DFT results

Cd₂NF (11-20) surface in R-3m, 5.2 Å film
functional: DFT (PBEsol)
mean nearest-neighbor separation: 2.246 Å
slab thickness d between the centres of the outermost atoms: 3.343 Å
closest atom–atom distance: 2.159 Å

Fe₂Ni (110) surface in I4/mmm, 8.6 Å film
functional: DFT (PBEsol)
mean nearest-neighbor separation: 2.425 Å
slab thickness d between the centres of the outermost atoms: 6.872 Å
closest atom–atom distance: 2.407 Å

ordered Mg₀.₅Zn₀.₅O (10-10) surface in R-3m, 3.5 Å film
functional: DFT (PBEsol)
mean nearest-neighbor separation: 1.982 Å
slab thickness d between the centres of the outermost atoms: 2.305 Å
closest atom–atom distance: 1.964 Å

La₂CuSi (110) surface in P4/mmm, 7.7 Å film
functional: DFT (PBE)
mean nearest-neighbor separation: 3.058 Å
slab thickness d between the centres of the outermost atoms: 5.616 Å
closest atom–atom distance: 2.977 Å

HgZn4Se3Te2 in R3m, (11-20) surface, 4.2 Å film
functional: DFT (PBEsol)
mean nearest-neighbor separation: 2.447 Å
slab thickness d between the centres of the outermost atoms: 3.138 Å
closest atom–atom distance: 2.363 Å

L12 ScPt3 in Pm-3m, (111) surface, 4.6 Å film
functional: DFT (PBE)
mean nearest-neighbor separation: 2.765 Å
slab thickness d between the centres of the outermost atoms: 2.267 Å
closest atom–atom distance: 2.765 Å

InGa₂PAs₂ (11-20) surface in P3m1, 8.2 Å film
functional: DFT (PBE)
mean nearest-neighbor separation: 2.460 Å
slab thickness d between the centres of the outermost atoms: 7.185 Å
closest atom–atom distance: 2.366 Å

ordered Ba₀.₁Sr₀.₁Ca₀.₈ (110) surface in P4/m, 6.2 Å film
functional: DFT (PBEsol)
mean nearest-neighbor separation: 3.755 Å
slab thickness d between the centres of the outermost atoms: 4.964 Å
closest atom–atom distance: 3.703 Å

BiSbSeTe₂ in R3m, freestanding sheet, 2 layers
functional: PBE+D3(BJ)
mean nearest-neighbor separation: 3.013 Å
separation of the outermost nuclei along the surface normal: 17.06 Å
average interlayer distance d: 9.904 Å

Ba2CaMoO6 in Fm-3m, (110) surface, 6.0 Å film
functional: DFT (PBE)
mean nearest-neighbor separation: 2.108 Å
slab thickness d between the centres of the outermost atoms: 5.140 Å
closest atom–atom distance: 1.791 Å

IrO₂, thin film exposing the (100) face, about 11 Å thick, with S for the outermost O
functional: DFT (PBE)
mean nearest-neighbor separation: 2.007 Å
separation of the outermost nuclei along the surface normal: 11.93 Å
nearest-neighbour distance from a substitution site to the rest of the slab: 2.177 Å

LiNbO3-type LiTaO₃ (11-20) surface, 10.4 Å film
functional: DFT (PBE)
mean nearest-neighbor separation: 1.901 Å
slab thickness d between the centres of the outermost atoms: 9.816 Å
closest atom–atom distance: 1.797 Å